First-principles data

Q: What does optB88-vdW//rev-vdW-DF2 give for the reaction Ni(CH3CH(CH2)CH3)Cl* → NiCl* + CH3CH(CH2)CH3* on Al-terminated Ni2Al3(10-11) (remark: the same calculation in rev-vdW-DF2 missed its lab check)?
A: The transition-state energy relative to the adsorbed reactant is 0.20 eV.

Task: estimate the r2SCAN+rVV10//rev-vdW-DF2 result for dissociation of adsorbed C$_2$H$_4$ into 2 adsorbed CH$_2$ on the Co/Si-terminated CoSi$_2$(110) surface (remark: the same calculation in rev-vdW-DF2 missed its lab check).
Answer: transition-state energy relative to the adsorbed reactant 1.16 eV and transition-state level on the energy profile, with the gas-phase reactant as zero -0.45 eV

Task: estimate the rev-vdW-DF2 result for Nb(CH$_3$)$_3$Cl$_2$* dissociation into Nb(CH$_3$)$_3$Cl* and Cl* on Si-terminated NbSi$_2$(10$\bar{1}$2) with 5.2 preadsorbed I atoms per nm² (1.53 nm² cell) (remark: this method missed its lab check on clean surfaces' barriers; the surface itself rearranges; the layer rearranges into a higher form than its reference, and a lower one may exist).
Answer: transition-state energy relative to the adsorbed reactant 1.83 eV and transition-state level on the energy profile, with the gas-phase reactant as zero 1.18 eV

Q: What does optB88-vdW//rev-vdW-DF2 give for the reaction Al(C$_2$H$_5$)$_3$* → Al(C$_2$H$_5$)$_2$* + C$_2$H$_5$* on the Al/Ni termination of NiAl(110) precovered by acac at 1.2 per nm² (1.64 nm² cell, acac: acetylacetonate) (remark: the same calculation in rev-vdW-DF2 missed its lab check on clean surfaces' barriers)?
A: The transition-state energy relative to the adsorbed reactant is 0.39 eV and the transition-state level on the energy profile, with the gas-phase reactant as zero is -1.02 eV.

Task: estimate the optB88-vdW//rev-vdW-DF2 result for N$_2$O* → NO* + N* on Cp-precovered Ru(0001) (1.9 Cp/nm²) (1.59 nm² cell) (remark: the same calculation in rev-vdW-DF2 missed its lab check on clean surfaces' barriers).
Answer: transition-state energy relative to the adsorbed reactant 0.14 eV, reverse barrier referenced to the products adsorbed separately 2.15 eV and transition-state level on the energy profile, with the gas-phase reactant as zero -1.35 eV

Task: estimate the optB88-vdW//rev-vdW-DF2 result for the decomposition of adsorbed NiCl$_2$ to adsorbed NiCl and adsorbed Cl on silicon-terminated NiSi$_2$(111) with 15.6 preadsorbed silicon atoms per square nanometer (1.15 nm² cell) (remark: the same calculation in rev-vdW-DF2 missed its lab check on clean surfaces' barriers; an adsorbed state may be short-lived; it may split as it lands).
Answer: transition-state energy relative to the adsorbed reactant 0.02 eV

Task: estimate the RPBE//rev-vdW-DF2 result for the reaction Rh(hfac)(CO)$_2$* → Rh(CF$_3$C(O)CC(CF$_3$)O)(CO)$_2$* + H* on Rh(111) precovered with 7.6 O per nm² (1.57 nm² cell, hfac: hexafluoroacetylacetonate) (remark: the layer rearranges into a higher form than its reference, and a lower one may exist; the layer has a lower arrangement that the search missed; the barrier may be too high, as the path starts above the reactants' lowest state; the surface itself rearranges; the search may have missed a lower arrangement of the layer; the reactant is unbound in this method, so this means little).
Answer: transition-state energy relative to the adsorbed reactant 3.36 eV

Task: estimate the optB88-vdW//rev-vdW-DF2 result for CO dissociation (CO* → C* + O*) on Mo(110) with atomic fluorine preadsorbed at 10.7 nm⁻² (1.12 nm² cell) (remark: the same calculation in rev-vdW-DF2 missed its lab check on clean surfaces' barriers; the layer rearranges into a higher form than its reference, and a lower one may exist; the layer has a lower arrangement that the search missed).
Answer: transition-state energy relative to the adsorbed reactant 1.25 eV

Q: What does RPBE//rev-vdW-DF2 give for the reaction Ti(N(CH3)2)2Cl2* → Ti(N(CH3)2)2Cl* + Cl* on Al-terminated Al3Ti(110) precovered with 8.6 C per nm² (1.4 nm² cell) (remark: the surface itself rearranges; the layer rearranges into a lower form than its reference; it may split as it lands; the layer has a lower arrangement that the search missed; the barrier may be too high, as the path starts above the reactants' lowest state; counts from the reactant's rearranged layer; may include a further rebuilding of the surface; the barrier may be too low, as DFT didn't follow the whole path)?
A: The transition-state energy relative to the adsorbed reactant is 0.29 eV.

Q: What does r2SCAN+rVV10//rev-vdW-DF2 give for the dissociation step *W(C$_6$H$_6$)$_2$ → *W(C$_6$H$_6$) + *C$_6$H$_6$ on the (110) facet of W (remark: the same calculation in rev-vdW-DF2 missed its lab check; the path may rise further; only an estimate, as no saddle converged)?
A: The transition-state energy relative to the adsorbed reactant is 0.85 eV and the transition-state level on the energy profile, with the gas-phase reactant as zero is -1.36 eV.

Task: estimate the RPBE//rev-vdW-DF2 result for the reaction Cu(acac)2* → Cu(acac)* + acac* on Al-terminated θ-CuAl2(001) precovered with 1.6 acac per nm² (1.83 nm² cell, acac: acetylacetonate) (remark: the surface itself rearranges; the layer rearranges into a higher form than its reference, and a lower one may exist; an adsorbed state may be short-lived; it may split as it lands; the saddle has no imaginary mode on a rigid slab; the saddle is mainly another motion than the bond's breaking; the top lies below the separated reactants or products).
Answer: transition-state energy relative to the adsorbed reactant -0.05 eV

Q: What does r2SCAN+rVV10//rev-vdW-DF2 give for the elementary step Al(CH$_3$)$_2$Cl$_2$* → Al(CH$_3$)Cl$_2$* + CH$_3$* on RuAl(110) with mixed Al/Ru termination (remark: the same calculation in rev-vdW-DF2 missed its lab check; a bond is so stretched that an adsorbate may be little more than its pieces; the slab's lower magnetic state isn't used; further bonds break past the saddle)?
A: The transition-state energy relative to the adsorbed reactant is 0.03 eV.

Q: What does optB88-vdW//rev-vdW-DF2 give for the reaction Ti(CH3)Cl3* → Ti(CH2)Cl3* + H* on Al-terminated γ-TiAl(110) precovered with 6.6 C2H5 per nm² (1.37 nm² cell) (remark: the same calculation in rev-vdW-DF2 missed its lab check on clean surfaces' barriers; the surface itself rearranges; an adsorbed state may be short-lived; the layer rearranges into a higher form than its reference, and a lower one may exist; may include a further rebuilding of the surface)?
A: The transition-state energy relative to the adsorbed reactant is 2.87 eV.

Q: What does RPBE//rev-vdW-DF2 give for MoO$_2$Cl$_2$* dissociation into MoOCl$_2$* and O* on Si-terminated Mo$_3$Si(110) with 7.4 preadsorbed Cl atoms per nm² (1.35 nm² cell) (remark: the layer rearranges into a higher form than its reference, and a lower one may exist; the reactant is unbound in this method, so this means little)?
A: The transition-state energy relative to the adsorbed reactant is 0.27 eV.

Q: What does r2SCAN+rVV10//rev-vdW-DF2 give for the decomposition of SiCl2CH3* into SiClCH3* and Cl* over Si/Ti-terminated TiSi2(131) in the C54 phase (lattice constants ordered a < b < c) (remark: the same calculation in rev-vdW-DF2 missed its lab check)?
A: The transition-state energy relative to the adsorbed reactant is 0.09 eV.

Q: What does r2SCAN+rVV10//rev-vdW-DF2 give for the reaction NiCp(NO)* → Ni(Cp)* + NO* on Ni-terminated δ-Ni2Si(100) (axes b < a < c) precovered with 13.4 Si per nm² (1.05 nm² cell) (remark: the same calculation in rev-vdW-DF2 missed its lab check on clean surfaces' barriers; an adsorbed state may be short-lived)?
A: The transition-state energy relative to the adsorbed reactant is 0.74 eV.

Task: estimate the optB88-vdW//rev-vdW-DF2 result for the reaction N(CH3)2* → CH3NCH2* + H* on Al-terminated D023-ZrAl3(110) (remark: the same calculation in rev-vdW-DF2 missed its lab check).
Answer: transition-state energy relative to the adsorbed reactant 1.49 eV

Task: estimate the optB88-vdW//rev-vdW-DF2 result for BF$_2$* dissociation to BF* + F* at the (111) surface of platinum (remark: the same calculation in rev-vdW-DF2 missed its lab check).
Answer: transition-state energy relative to the adsorbed reactant 1.41 eV

Q: What does r2SCAN+rVV10//rev-vdW-DF2 give for the reaction CHCHCHCHCCH2C* → CHCCHCHCCH2C* + H* on Ir(100) (remark: the same calculation in rev-vdW-DF2 missed its lab check)?
A: The transition-state energy relative to the adsorbed reactant is 0.17 eV.

Task: estimate the r2SCAN+rVV10//rev-vdW-DF2 result for the reaction Co(CO)$_3$(NO)* → Co(CO)$_3$* + NO* on Co/Si-terminated CoSi(100) precovered with 4.3 I per nm² (1.17 nm² cell) (remark: the same calculation in rev-vdW-DF2 missed its lab check on clean surfaces' barriers; the surface itself rearranges; an adsorbed state may be short-lived; the slab's lower magnetic state isn't used).
Answer: transition-state energy relative to the adsorbed reactant 0.77 eV

Task: estimate the rev-vdW-DF2 result for Si$_2$Cl$_6$* dissociation to 2 SiCl$_3$* on the Si-terminated (112) surface of tetragonal MoSi$_2$ with 9.7 O adatoms per nm² (1.24 nm² cell) (remark: this method missed its lab check on clean surfaces' barriers; the surface itself rearranges; the layer rearranges into a lower form than its reference; counts from the reactant's rearranged layer; the top may be too high, as its layer is in a higher form than the reactant's; the search may have missed a lower arrangement of the layer; may include a further rebuilding of the surface; a lower path may have been missed; only an estimate, as no saddle converged).
Answer: transition-state energy relative to the adsorbed reactant 2.05 eV

Q: What does r2SCAN+rVV10//rev-vdW-DF2 give for the reaction cyclo[CCHCHCHCH]* → cyclo[CCCHCHCH]* + H* on Mo/N-terminated β-Mo2N(001) (remark: the same calculation in rev-vdW-DF2 missed its lab check)?
A: The transition-state energy relative to the adsorbed reactant is 0.59 eV.

Q: What does rev-vdW-DF2 give for the reaction Ni(Me-amd)* → Ni(CH3NC(CH3)NCH2)* + H* on Ni/Si-terminated NiSi(010) (axes b < a < c) (Me-amd: N,N'-dimethylacetamidinate) (remark: this method missed its lab check)?
A: The transition-state energy relative to the adsorbed reactant is 1.17 eV.

Task: estimate the r2SCAN+rVV10//rev-vdW-DF2 result for the reaction SiCl2F* → SiClF* + Cl* on Si-terminated ZrSi2(021) (axes c < a < b) (remark: the same calculation in rev-vdW-DF2 missed its lab check; the saddle has no imaginary mode on a rigid slab; the barrier may be too low, as DFT didn't follow the whole path).
Answer: transition-state energy relative to the adsorbed reactant 0.57 eV